crystal & symmetry & system & method & remark & result \\
\hline
gaseous B(NH2)⁺ & - & doublet, cation of: amidoboron & ωB97X-D3(BJ) & - & zero-point energy 0.712 eV \\
SiO$_2$ & P3$_1$21 & low-quartz structure, shear plane (0001), shear direction [$\bar{1}$2$\bar{1}$0], all other stresses zero & r²SCAN & the indices depend on the axes' setting, which may be turned 180° about c from the usual one; past the first instability in r2SCAN & change in volume when sheared to 14% strain 0.5 %; change in volume when sheared to 14.4% strain 0.7 % \\
N(CH$_3$)$_3$ adspecies on the Al termination of Al$_3$Ta(110) & - & - & r²SCAN+rVV10//rev-vdW-DF2 & the same calculation in rev-vdW-DF2 missed its lab check on binding energies & Gibbs free energy change on adsorption (harmonic) at 200 °C and 10 Pa 0.11 eV; Gibbs free energy change on adsorption (harmonic) at 300 °C and 10 Pa 0.36 eV; Gibbs free energy change on adsorption (harmonic) at 400 °C and 10 Pa 0.61 eV \\
gaseous Ru(allyl)Cl(CO) & - & name: (allyl)(carbonyl)chlororuthenium & ωB97M-V//ωB97X-D3(BJ) & - & 2S+1 (ground state) 1 \\
Ru & P63/mmc & free-standing 1.71 nm thick (0001) film, 8 atomic layers, with 7.9 N atoms/nm² adsorbed in an ordered layer on the top face & PBEsol on rescaled r²SCAN geometries & this method missed its lab check on elements' work functions & electron work function W, mean of the top and bottom sides 5.51 eV \\
wurtzite AlN with Ca on 4.17% of the cation sites and Ti on 4.17% of the cation sites & - & stress-free, one quasi-random Al44Ca2Ti2N48 cell, uniform polarization reversal through the layered hexagonal structure & r²SCAN+rVV10 & - & V/N$_{cation}$ at the transition state 20.21 Å^3; c/a ratio at the transition state 1.299; calculated E$_g$ (at the transition state) 1.96 eV \\
hafnon (HfSiO$_4$) & - & Al substitutional on Si, spin state with total moment 1 μB for defect charge 0 and 0 μB for defect charge -1 & HISS + one-dimensional multiphonon theory with HSE06 coupling & the same atoms are lower as another defect; the carrier changes its orbital on the way; from an extrapolated curve; near or past the s-wave limit, so it only shows fast capture; such values missed their lab check badly, and real capture can be far faster & direct multiphonon-emission cross section for valence-band hole capture at room temperature, q = -1 2.7e-12 cm² \\
InGaZnO$_4$ & P2/m & Se substitutional on O, ordered-cation cell, O site, neighbours 1 Ga + 3 In, d$_{avg}$ = 2.15 Å, M = 1 μB (q = +3), M = 0 μB (q = +2), metastable at q = +2 & DD-r²SCAN & it has rearranged away from the named sites; one charge is never the lowest (negative U); an unsure charge correction; one vibration describes it poorly; such values missed their lab check & HR factor, q = +3, starting at the q = +2 geometry 52; effective vibrational energy ħΩ of the charge +3 state along the +3/+2 configuration coordinate 15 meV; HR factor, q = +2, starting at the q = +3 geometry 96; effective vibrational energy ħΩ of the charge +2 state along the +3/+2 configuration coordinate 18 meV; emission linewidth at 0 K for electron capture by the +3 charge state 0.44 eV \\
Si-terminated NiSi$_2$(111) surface with one Si atom at 4.6 Å depth replaced by Ti & - & - & RPBE on rescaled rev-vdW-DF2 geometries & the same calculation in rev-vdW-DF2 missed its lab check on pure metals & substitutional energy of Ti at the Si site (μ_Ti and μ_Si from the pure solids) -0.51 eV \\
the gas-phase dissociative electron attachment e⁻ + Si(CF3)2 → Si(CF3) + CF3⁻ & - & - & ωB97M-V//ωB97X-D3(BJ) & not checked against measurements & 0 K thermochemical threshold energy 1.25 eV \\
amorphous SiBCN with 8% H (modelled as Si28B24N54C8H10) & - & reaction B-N + NH3 → B-NH2 + H-N of one molecule with one B-N bond, at one 1.44 Å bond picked as typical, with the attacked B bonded to 2 N and 1 C, and the leaving N to 2 B and 1 Si at angles of 98° and 129° to the bond & PBE0-D3(BJ) on r²SCAN+rVV10 geometries & the glass is a bond-switching model; this glass's gap and easiest reactions may be those of defects; the attacked bond doesn't fully break & calculated E$_g$ (Γ point, TS) 4.50 eV; calculated cell bandgap at the Γ point after the reaction 4.42 eV \\
SF$_4$ adsorbed on a bare anatase TiO$_2$(101) slab & - & coverage 0.86 per nm², reacted: split into SF3 (on O) and F (on Ti), 1 S-F bond opened & rev-vdW-DF2//r²SCAN+rVV10 & not checked against measurements & reactive adsorption energy relative to the gas-phase molecule (negative = exothermic) -0.92 eV \\
one Cl2 molecule on free-standing monolayer h-BN with a ten-atom hole (two fused rings) whose 8 rim atoms each carry one H & - & the relaxed defect's two sides differ, and one is called the upper & HSE06-D3(BJ) on r²SCAN+rVV10 geometries & r2SCAN+rVV10 missed its lab check on the few such cases measured; bonds of the sheet break open; the molecule pulls one of the sheet's atoms from its place; HCl comes free of the sheet; one such state, which may not be the lowest & energy relative to the free gas (dissociated) -2.59 eV \\
electron-attachment-induced cleavage of vapor-phase RuHF into neutral RuF and the atomic hydrogen anion & - & - & B2GP-PLYP-D3(BJ)//ωB97X-D3(BJ) & not checked against measurements; a ground state's spin is unsure & 0 K thermochemical threshold energy 2.12 eV \\
antiparallel-stacked PtS$_2$ bilayer in the AbC AcB configuration & - & +2% equibiaxial strain, bottom-up stacking notation, uppercase anions & rev-vdW-DF2 & not checked against measurements & Δφ (electrostatic potential in vacuum, above minus below) 105.1 mV; interlayer shear mode frequency in the rigid-layer approximation 20.7 cm-1; ω$_{LBM}$ (rigid layers) 31.9 cm-1; average electrostatic potential at the top-layer atoms relative to the bottom-layer atoms 96.9 mV \\
the MnP-type NiSi(010) / rock-salt TiN(001) junction & - & listed from the bottom up, matched at 5:16 surface cells, strained by up to 2.4%, each crystal's close-packed rows turned from the last one's by 3° & r²SCAN & an idealized interface; a lower structure may exist & interlayer spacing (between the lower NiSi and the upper TiN) 2.28 Å; d$_{min}$(Si–N) between the lower NiSi and the upper TiN 1.86 Å; d$_{min}$(Si–Ti) between the lower NiSi and the upper TiN 2.61 Å; d$_{min}$(Ni–N) between the lower NiSi and the upper TiN 1.89 Å; d$_{min}$(Ni–Ti) between the lower NiSi and the upper TiN 2.59 Å \\
aqueous [Y(C2O4)(H2O)7]⁺ & - & tricapped trigonal prismatic, singlet, ligand bound by 2 carboxyl O; ligand, in any protonation state: oxalate & B3LYP-D4/C-PCM with no outer waters & - & Y–O(carboxy) bond length, shortest 2.332 Å; d$_{max}$(Y–O_carboxyl) 2.364 Å; shortest Y–O$_w$ bond distance 2.434 Å; maximum Y–O distance to coordinated water 2.521 Å \\
Mo substituting for Si at the coincidence interface of tetragonal MoSi2(110) with TiN(001) & - & substituting on the most compressed Si site, one antisite atom per 1.06 nm², matched at 6:12 surface cells, rotated by 1.7°, TiN strained by 2.7% and -3.8% & r²SCAN & not checked against measurements; an idealized interface, with no sites tried inside the TiN & solute binding energy relative to a substitutional site in bulk MoSi$_2$, negative if bound -0.71 eV \\
HfO$_2$ & Pca2$_1$ & diffusion of interstitial H, path: the lowest for long-range travel along one line, charge -1 & r²SCAN & not checked against measurements & migration barrier 0.81 eV; volume of migration, defined as +∂E$_m$/∂p -2.1 Å^3; ∂E$_m$/∂ε$_{biax}$ in the (001) plane, tensile strain positive 122 meV/%; dE_m/dε (uniaxial stress ∥ [100], tensile ε > 0) -5 meV/% \\
asymmetric CSL boundary of fcc Cu with an N interstitial, Σ75, 52.2°, (3 $\bar{4}$ 0)/(2 $\bar{1}$1 10) & - & position 2 in the MLIP stability order of 90 sites (most stable = 1), coverage of 1.04 solute atoms per nm² & r²SCAN & may depend on the cell's size & nearest-neighbor N-Cu distance (shortest) 1.96 Å; QTAIM (Bader) atomic charge of the N solute -1.18 e; volume of the N solute's Voronoi cell 8.6 Å^3 \\
hydroxyl-terminated α-Al$_2$O$_3$(0001) at a bridging OH coverage of 15.3 nm⁻² & - & C atom (in C5H5Ru; bonded to H, 2 C and Ru; one of 5 alike) of the adsorbed product of the step O-H* + RuCp2 → O-Ru(C5H5)* + CpH, 0.73 nm⁻² coverage & PBEsol ΔSCF on r²SCAN+rVV10 geometries & its lab check passed, but had no case like this; the product may have lower forms & C 1s XPS peak position on a binding-energy scale zeroed at the adsorbate-free surface's vacuum level and calibrated with one measured line 288.69 eV \\
the transition state in the aqueous cleavage of the Si-O bond of Si(OSiH3)2(CH3)-OSiH3 (a cluster model of a low-k organosilicate) by H3PO4 with H3O⁺ & - & 3 further explicit waters, etchant at 1 mol/L, its parts already together, direct path with no adduct; at this point: Si-O forms, Si-O breaks and 2 H transfers & B3LYP-D4/C-PCM & - & Si-O bond distance (bond to the leaving group) 1.814 Å; imag. freq. (abs. value) 365 cm-1; Si···O distance for the bond being formed 2.027 Å; angle between the forming bond and the leaving-group bond 175 ° \\
gas-phase dissociative electron attachment e⁻ + PCl2(OEt) → PCl2 + OEt⁻ & - & - & CCSD(T)//ωB97X-D3(BJ) & not checked against measurements & 0 K thermochemical threshold energy 2.15 eV \\
bare Ge(100), with buckled dimers (p(2×2)) & - & Mo atom (bonded to 2 O and 2 Cl, and to Ge of the surface) of intact adsorbed MoO2Cl2, coverage 0.78 per nm² & r²SCAN+rVV10 & - & shortest Mo-O bond distance 1.67 Å; longest Mo–O bond 1.78 Å; shortest Mo-Cl bond distance 2.29 Å; longest Mo–Cl bond 2.53 Å; r(Mo_ads–Ge_surf) 2.75 Å; height above the topmost non-hydrogen atom of the adsorbate-free surface 1.9 Å \\
clean (111) surface of Pt & - & reaction SiMe3* → SiMe2* + Me* (further dissociation; following SiMe3(NMe2) → SiMe3* + NMe2*; the grafted Si is bonded to one Pt of the surface), 1.07 nm² surface cell & transition-state theory on RPBE//r²SCAN+rVV10 & not checked against measurements; its electronic state is in doubt & log₁₀ of the first-order rate constant for crossing the barrier from the start of the path, in s⁻¹, at 100 °C 3.1; log₁₀ of the first-order rate constant for crossing the barrier from the start of the path, in s⁻¹, at 200 °C 5.1; log₁₀ of the first-order rate constant for crossing the barrier from the start of the path, in s⁻¹, at 300 °C 6.4; log₁₀ of the first-order rate constant for crossing the barrier from the start of the path, in s⁻¹, at 400 °C 7.3 \\
NiAl & Pm$\bar{3}$m & step running along the [1$\bar{1}$0] direction on the (110) facet, unreconstructed single-layer step, vicinal (3 3 $\bar{1}$) surface, terrace width 8.6 Å, second most stable edge termination in PBEsol at mid-range chemical potentials, lowest-coordinated atom Ni (CN 7), deficit of 0.5 Al atoms per period relative to bulk and terraces, averaged over Ni atoms with CN 10 (cutoff 2.98 Å) & PBEsol & - & displacement u$_⊥$ from the bulk lattice site (normal to the vicinal plane, positive outwards) -0.12 Å; mean bond strain with respect to the bulk crystal -2.0 %; ε$_d$ − E$_F$ (occupied states only) -1.96 eV \\
monoclinic (P21/c) Hf0.5Zr0.5O2 with Al on 3.12% of the cation sites, Sc on 3.12% of the cation sites and compensating vacancies on 1.56% of the O sites & - & stress-free, one quasi-random Hf15Zr15AlScO63 cell & r²SCAN+rVV10 & - & mean net Bader charge of Al 2.59 e; mean net Bader charge of Hf 2.72 e; mean net Bader charge of Zr 2.68 e; mean net Bader charge of Sc 2.12 e; mean net Bader charge of O -1.36 e \\
GaN & - & Fe substitutional on Ga next to a N vacancy, charge +3, spin 5/2, about C3v symmetry, nucleus: N with 4 Ga at 1.99 to 2.08 Å and 1 Fe at 2.33 Å, 2.33 Å from the atom with the most spin & r²SCAN on HSE06 geometries & in a test radical the isotropic part was over 25% off the all-electron value & a$_{iso}$(¹⁴N) 6.61 MHz; ¹⁴N dipolar HFCC A$_{dip}$ (A∥ = A$_{iso}$ + 2A_dip) 1.21 MHz \\
bare m-ZrO$_2$($\bar{1}$11) surface & - & ligand transfer O* + NbCl5 → O-NbCl4* + Cl*, which hands Cl to a top Zr atom (originally bonded to 6 O), 1.33 nm² surface cell & transition-state theory on ωB97M-V//r²SCAN+rVV10 & not checked against measurements; a higher saddle may lie on the way & log10 k$_{ads}$→TS (s⁻¹) at 150 °C, adsorbed state as reactant 7.7; log10 k$_{ads}$→TS (s⁻¹) at 250 °C, adsorbed state as reactant 8.6; log10 k$_{ads}$→TS (s⁻¹) at 350 °C, adsorbed state as reactant 9.2 \\
β-Ga$_2$O$_3$ & C2/m & C substitutional on O next to a Mg substitutional on Ga, charge +2, at a 6-fold site of Ga and a 3-fold site of O, C1 symmetry, atom: the defect's C, with 2 O and 1 Ga as neighbours & r²SCAN & - & on-site force constant along the stiffest axis (all other atoms fixed) 38.4 eV/Å²; middle eigenvalue of the on-site force-constant matrix with all other atoms held fixed 29.5 eV/Å²; self-force constant along the softest principal axis with the rest of the lattice frozen 10.4 eV/Å² \\
the aqueous cleavage of the In-N bond of [In(OH)3-NH2]⁻ (a cluster model of InN in an alkali) by HF2⁻ & - & 3 further explicit waters, etchant at 1 mol/L, a path on which the metal first binds the new group & ωB97M-V/SMD//B3LYP-D4 & this method missed its lab check; continuum solvation is poor at so high a charge; includes the metal's uptake of water; the metal may hold too few waters & relative free energy of the product complex (PC) at 25 °C, with the sum of the isolated reactants set to zero -58.8 kJ mol⁻¹ \\
wurtzite GaN co-doped with Ca (33.3% of cation sites) and Nb (16.7% of cation sites) & - & fully relaxed, single Ga$_{24}$Ca$_{16}$Nb$_8$N$_{48}$ SQS, single domain & PBEsol & not checked against measurements; functionals disagree widely & piezoelectric coefficient e$_{33}$ 1.11 C m⁻² \\